| Crystal | System | Theory | Result |
|---|---|---|---|
| entrance-channel complex of the gas-phase GeH₃Cl + AlH₃ → GeH₄ + AlH₂Cl exchange reaction | singlet | ωB97X-D3(BJ) | separation of the aluminum and chlorine atoms between which the reaction forms a bond 2.48 Å; MBO of the Al–Cl bond that forms in the reaction 0.38 |
| reaction of Al(NH₂)Cl₂ with NH₃ to form Al(NH₂)₂Cl and HCl in the gas phase | - | ωB97X-D3(BJ) | distance between the Al and Cl atoms of the reacting bond in the first reactant 2.08 Å; first-reactant Mayer bond order for the Al–Cl bond that undergoes reaction 1.21; q(Al) (Hirshfeld, reactant 1) 0.56 e; internuclear distance of the reacting H–N bond in the second reactant 1.01 Å; Mayer bond order of the second reactant's reacting hydrogen–nitrogen bond 1.00 |
| entrance-channel complex of the gas-phase SiHCl₂CH₃ + Al(CH₃)₃ → SiHCl(CH₃)₂ + Al(CH₃)₂Cl exchange reaction | singlet | ωB97X-D3(BJ) | separation of the aluminum and chlorine atoms between which the reaction forms a bond 2.63 Å; MBO of the Al–Cl bond that forms in the reaction 0.25 |